{"formula": "Y₄Ni₄Al", "sg": "C2/m, No. 12", "xc": "r2SCAN", "volume-normalized absorption cross section of a small nanosphere in water (400–700 nm) [μm²/μm³]": 19, "volume-normalized absorption cross section of a small nanosphere in water (700–1350 nm) [μm²/μm³]": 5.8}
{"formula": "Sr4Ta3O10", "sg": "I4/mmm", "xc": "r2SCAN", "volume-normalized absorption cross section of a small nanosphere in water (400–700 nm) [μm²/μm³]": 20, "volume-normalized absorption cross section of a small nanosphere in water (700–1350 nm) [μm²/μm³]": 41}
{"formula": "La8Bi4AsTe3", "sg": "R-3m", "xc": "r2SCAN+rVV10", "volume-normalized absorption cross section of a small nanosphere in water (400–700 nm) [μm²/μm³]": 10, "volume-normalized absorption cross section of a small nanosphere in water (700–1350 nm) [μm²/μm³]": 7.0}
{"formula": "Mg2PtAg", "sg": "Pmmm", "xc": "r2SCAN", "volume-normalized absorption cross section of a small nanosphere in water (400–700 nm) [μm²/μm³]": 20, "volume-normalized absorption cross section of a small nanosphere in water (700–1350 nm) [μm²/μm³]": 2.6}
{"formula": "La2Rh3PdIn2", "sg": "P3m1", "xc": "r2SCAN", "volume-normalized absorption cross section of a small nanosphere in water (400–700 nm) [μm²/μm³]": 18, "volume-normalized absorption cross section of a small nanosphere in water (700–1350 nm) [μm²/μm³]": 6.0}
{"formula": "YMgRu", "sg": "P21/c", "xc": "r2SCAN", "volume-normalized absorption cross section of a small nanosphere in water (400–700 nm) [μm²/μm³]": 15, "volume-normalized absorption cross section of a small nanosphere in water (700–1350 nm) [μm²/μm³]": 4.5}
{"formula": "Ca₂PdSn₃", "sg": "Cm, No. 8", "xc": "r2SCAN", "volume-normalized absorption cross section of a small nanosphere in water (400–700 nm) [μm²/μm³]": 15, "volume-normalized absorption cross section of a small nanosphere in water (700–1350 nm) [μm²/μm³]": 5.4}
{"formula": "Li₅Zn₂Al₂", "sg": "P3̄m1, No. 164", "xc": "r2SCAN", "volume-normalized absorption cross section of a small nanosphere in water (400–700 nm) [μm²/μm³]": 21, "volume-normalized absorption cross section of a small nanosphere in water (700–1350 nm) [μm²/μm³]": 5.9}